PBEsol+DMFT predicts that cubic FeIrMnGa (#216) has a largest long-lived d-shell local moment in the paramagnetic state of 2.882 Bohr magnetons and a maximum short-time (τ = 0) d-shell moment of 3.230 Bohr magnetons.
PBEsol predicts that a (10-10)-oriented film of CaSn2 (around 12 angstroms thick, outermost tin swapped out for germanium) (remark: doubtful) has a WF of 4.27 eV.